- Fe3CoAs [R3m]: r²SCAN net spin moment 1.91 Bohr magnetons per atom
- Cu1 Rb1 Se2 [P4/mbm]: r²SCAN net spin moment 0.00 Bohr magnetons per atom
- I2 Mn1 Sn2 Te2 [R-3m]: r²SCAN+rVV10 net spin moment 0.00 Bohr magnetons per atom
- Pd2 S3 Se1 [Cc]: optB86b-vdW net spin moment 0.00 Bohr magnetons per atom
- Br6 Mo1 Ti1 [F222]: r²SCAN+rVV10 net spin moment 0.00 Bohr magnetons per atom
- Cs1 I1 [Fm-3m]: r²SCAN net spin moment 0.00 Bohr magnetons per atom
- Cs1 F6 Hf1 K1 [P3m1]: HSE06 net spin moment 0.00 Bohr magnetons per atom
- Ac2 Na2 O10 V3 [I4/mmm]: r²SCAN+U net spin moment 0.00 Bohr magnetons per atom
- F5 Mn1 Rb1 [P4/mmm]: r²SCAN+U net spin moment 0.00 Bohr magnetons per atom
- Cs1 Cu3 Se3 [Pm-3n]: r²SCAN+rVV10 net spin moment 0.00 Bohr magnetons per atom
- Cl2 O1 Ta1 [C2/m]: r²SCAN net spin moment 0.00 Bohr magnetons per atom
- Co3 Ni1 Zr2 [R-3m]: r²SCAN net spin moment 0.55 Bohr magnetons per atom